Simulation summary

Compound	Theory	Remark	ΔH_diss(298 K) of the bond [kJ/mol]
gas-phase reaction V(OMe)4 → V(OMe)3 + OMe	CCSD(T)//PBE0-D3(BJ)	not checked against measurements	359.4
the gas-phase reaction SnH3(nPr) → SnH3 + nPr	ωB97M(2)//PBE0-D3(BJ)	-	278.3